{"compound": "SrNiZn", "space_group": "C2/m", "method": "r2SCAN meta-GGA", "density [g/cm³]": 5.45, "energy above competing phases [meV/atom]": 51, "cohesive energy [eV/atom]": 2.78, "states at Fermi level [per eV per atom]": 0.61}
{"compound": "silver bismuth arsenide AgBi2As", "space_group": "P4mm", "method": "r2SCAN meta-GGA", "density [g/cm³]": 9.41, "energy above competing phases [meV/atom]": 150, "cohesive energy [eV/atom]": 2.44, "states at Fermi level [per eV per atom]": 0.32}